[r2SCAN+rVV10] a free-standing (-111) film of 6 cation layers cut from monoclinic (P21/c) Hf0.5Zr0.5O2, Hf and Zr in alternate planes, with 2 H2O taken up on each face per 44 Å² cell (remark: not checked against measurements; sensitive to the arrangement of H): mean bond length of OH bound to 2 cations (at the face with the lower vacuum level) = 2.20 Å, mean Bader charge of OH bound to 2 cations (at the face with the lower vacuum level) = -0.70 e, mean bond length of H2O bound to 1 cation (at the face with the lower vacuum level) = 2.27 Å, mean Bader charge of H2O bound to 1 cation (at the face with the lower vacuum level) = 0.02 e
[DFT (r2SCAN)] a-InGaZnO (In:Ga:Zn = 3:2:1), O atom (bonded to 4 In; 2.82 Å from the defect) at an O vacancy with two H 2.1 and 4.1 Å away (charge +2; as one H on metal and a hydroxyl; the missing O was bonded to 1 In and 2 Ga; the metals nearest to the vacant site are Ga at 2.4 Å, In at 2.5 Å, Ga at 2.6 Å, In at 3.2 Å and In at 3.3 Å) (remark: not checked against measurements; a learned potential made the glass; without the cell's charged background, about 0.2 eV higher per unit of positive charge; with the core hole its sign may differ): initial-state O 1s binding-energy shift (relative to its element's mean in the defect-free film) = 0.77 eV, initial-state O 1s binding-energy shift (relative to the same atom without the defect) = 0.30 eV
[HISS] As vacancy near the interface of pseudomorphic In₀.₅Ga₀.₅As on InP(001), 9.6 Å deep in In₀.₅Ga₀.₅As from interface 2, site coordinated by 2 Ga and 2 In (remark: one site in one model; one charge is only metastable; not converged with the cell's size; the same calculation in HSE06 missed its lab check): transition level above valence band of In0.5Ga0.5As (+1/-1) = 0.97 eV, transition level above valence band of In0.5Ga0.5As (0/-1) = 0.95 eV, transition level above valence band of In0.5Ga0.5As (-1/-2) = 1.41 eV
[rev-vdW-DF2 with HSE06 band edges] Ga₃AlP₄ [#215], Se_P center, ordered structure, atoms exchanged with the bulk elements (remark: not checked against measurements): formation energy with Fermi level in mid gap = 0.10 eV, most stable charge with Fermi level in mid gap = 1 e
[r2SCAN+rVV10] single In atom on freestanding 1H-MoTe₂ monolayer with an Te divacancy formed by removing the top and bottom Te atoms of one column (remark: not checked against measurements; the top is a crossing of two electronic states; assumes that the spin changes freely; leaving the opening costs more; at its deepest site the atom has taken the place of one Mo, which it pushed off): barrier to pass through the sheet from its deepest site = 1.16 eV
[hybrid DFT (HSE06)] regular C-C bond with added H and OH near the interface of SiO2 on the polar faces of 4H-SiC (model 4), 1.1 Å into the 4H-SiC from its (0001) silicon-face interface with SiO₂ (interface 1) (remark: one site in one model; a lower structure may be missing; not checked against measurements): passivation reaction energy (negative if exothermic) exchanging atoms with H2 molecules and O2 molecules (Fermi level at mid-gap of 4H-SiC) = -0.33 eV, passivation reaction energy (negative if exothermic) from H2O (Fermi level at mid-gap of 4H-SiC) = 2.29 eV
[harmonic transition-state theory on RPBE//rev-vdW-DF2] reaction Rh(acac)(CO)2* + O* → Rh(CO)2* + CH3C(O)2CHC(CH3)O* on Rh(100), acac: acetylacetonate (remark: only an estimate, as no saddle converged): log10 of the forward rate constant in s⁻¹ (200 °C, per site at unit coverages) = -13.6, log10 of the forward rate constant in s⁻¹ (300 °C, per site at unit coverages) = -9.0, log10 of the forward rate constant in s⁻¹ (400 °C, per site at unit coverages) = -5.7, log10 of the backward rate constant in s⁻¹ (300 °C, per site at unit coverages) = -4.1
[ωB97M-V/SMD//B3LYP-D4] wet-etch reaction in which aqueous HF₂⁻ breaks the Si-Si bond of silicon modeled as a SiH(SiH₃)₂-SiH₃ cluster, 1 extra explicit H2O, 1 M etchant, associative mechanism (remark: this method missed its lab check; no saddle was found, so a constrained structure stands in for it; with so few waters the separated reactants lie too high, so the etchant seems too reactive): electronic energy of the second transition state relative to the separated reactants (Si-Si breaks) = 68.5 kJ/mol